{"formula": "Si(001)-(2×1) with all other surface sites capped by H", "case": "reaction GeCl2(g) → GeCl2* (addition to dangling bonds; the Ge atom bridges the two sites) at the two atoms of one dimer (bare Ge and bare Ge), 2.36 nm² slab cell", "xc": "r²SCAN+rVV10", "remark": "not checked against measurements; one of the step's bonds has already formed", "binding energy before reaction (negative if bound) [eV]": -1.24}
{"formula": "clean Si(001)-2×1", "case": "reaction SiH3Cl(g) → SiH2Cl* + H* (dissociative adsorption) at facing atoms of two dimer rows (bare Si and bare Si), 2.36 nm² cell", "xc": "rev-vdW-DF2//r²SCAN+rVV10", "remark": "not checked against measurements", "initial-state adsorption energy ΔE_ads (negative if energetically favourable) [eV]": -0.45, "E(product) − E(separated reactants) [eV]": -1.72}
{"formula": "low-cristobalite SiO2(101) with 4.9 single silanol groups per square nanometre", "case": "reaction O-MoCl4* + NH3 → O-MoCl3(NH2)* + HCl (co-reactant's ligand exchange; following O-H* + MoCl5 → O-MoCl4* + HCl; the grafted Mo is bonded to one O of the surface), 1.63 nm² slab cell", "xc": "HSE06-D3(BJ)//r²SCAN+rVV10", "remark": "not checked against measurements", "binding energy before reaction (negative if bound) [eV]": -1.42, "E(separated products) − E(separated reactants) [eV]": 0.32, "reaction energy from separated reactants to separated products, best site found [eV]": 0.03, "reaction energy from separated reactants to adsorbed products, before desorption [eV]": -0.21, "desorption energy of the gas-phase product [eV]": 0.53}
{"formula": "β-ZrF4(100) surface", "case": "ligand transfer F* + Si(CH3)3(NMe2) → NMe2* + SiF(CH3)3, which hands NMe2 to a top Zr atom (originally bonded to 6 F), lateral cell area of 1.54 nm²", "xc": "HSE06-D3(BJ)//r²SCAN+rVV10", "remark": "not checked against measurements", "initial-state adsorption energy E_ads (negative values indicate binding) [eV]": -1.56, "energy of reaction between the separated reactants and the separated products [eV]": -0.35, "reaction energy from the separated reactants to the adsorbed products, before desorption [eV]": -1.12, "desorption energy of the volatile product [eV]": 0.77}
{"formula": "H-terminated Ge(110) except at the reaction site", "case": "reaction AsH2C(CH3)3(g) → AsHC(CH3)3* + H* (dissociative adsorption) at two bonded surface atoms (bare Ge and bare Ge), 1.36 nm² slab cell", "xc": "HSE06-D3(BJ)//r²SCAN+rVV10 with a ωB97M-V cluster correction", "remark": "not checked against measurements", "binding energy before reaction (negative if bound) [eV]": -1.19, "E(product) − E(separated reactants) [eV]": -1.72}
{"formula": "4H-SiC(0001), with one H on each top Si atom", "case": "etch step (*C)3SiF + HF(g) → (*C)2SiF2 + *CH (HF breaking the Si-C back bond), 0.98 nm² cell", "xc": "RPBE//r²SCAN+rVV10", "remark": "not checked against measurements; on the hexagonally stacked one of this polytype's two terraces", "binding energy of the reactant to the surface (negative if bound) [eV]": -0.08, "energy change on forming the product from the separated reactants [eV]": 1.41}
{"formula": "clean amorphous HfO2 surface", "case": "etch step *HfBr2 + HBr(g) → *HfBr2-Br + H (on 1 O) (HBr splitting its H-Br bond; once the site has reacted with 2 HBr), lateral cell area of 1.19 nm²", "xc": "rev-vdW-DF2//r²SCAN+rVV10", "remark": "not checked against measurements; one patch of a glass that a learned potential made", "initial-state adsorption energy E_ads (negative values indicate binding) [eV]": -0.44}
{"formula": "β-Si3N4(0001) with NH2 and NH coverages of 6.0 and 6.0 nm⁻²", "case": "etch step (*N)2(*NH)Si(OH) + HF(g) → (*N)2SiF(OH)···*NH2 (HF adding across the Si-N back bond (to *NH)), periodic slab with a lateral area of 1.50 nm²", "xc": "rev-vdW-DF2//r²SCAN+rVV10", "remark": "not checked against measurements", "binding energy of the reactant to the surface (negative if bound) [eV]": -0.69, "energy change on forming the product from the separated reactants [eV]": 0.39}
{"formula": "HfF4(100) surface with one added formula unit of HfF4", "case": "ligand transfer F* + Si(CH3)4 → CH3* + SiF(CH3)3, which hands CH3 to the added Hf atom (originally bonded to 6 F), lateral cell area of 1.52 nm²", "xc": "rev-vdW-DF2//r²SCAN+rVV10", "remark": "not checked against measurements", "initial-state adsorption energy E_ads (negative values indicate binding) [eV]": -0.31, "energy of reaction between the separated reactants and the separated products [eV]": 0.78, "reaction energy from the separated reactants to the adsorbed products, before desorption [eV]": -0.07, "desorption energy of the volatile product [eV]": 0.86}